First-principles data

- m-ZrO2 (space group P21/c) with substitutional La at 3.12% of cation sites and F at 1.56% of anion sites, fully relaxed, single Zr31LaO63F SQS: HSE06 on r2SCAN+rVV10 geometries (remark: not checked against measurements) total energy relative to the ferroelectric orthorhombic phase (Pca21) -55.1 meV per formula unit